compound & system & functional & remark & stable charge state across the 4H-SiC band gap [e] \\
\hline
O vacancy close to the interface between SiO2 and 4H-SiC(1-100) & 2-coordinated site (all Si) in amorphous SiO2, 2.0 Å away from interface 1 & r²SCAN & one site in one model; shallow levels aren't counted; a nearby site is lower; a lower state of another sort isn't counted & 0.00 \\